Calculated properties

LAK on r2SCAN geometries run on low-density a-InGaZnO4 (ρ = 4.75 g/cm³), O atom (bonded to 2 Ga; to 2 Ga and 1 Zn without the defect; 2.36 Å from the defect) at an O vacancy holding one H (charge +1; as H on metal; the missing O was bonded to 1 In, 2 Ga and 1 Zn; nearest metals Ga at 1.9 Å, Ga at 2.2 Å, In at 2.3 Å, Zn at 2.5 Å and Ga at 3.0 Å) (remark: such values missed their lab check; a learned potential made the glass) finished: NQCC C_Q for ¹⁷O = -5.42 MHz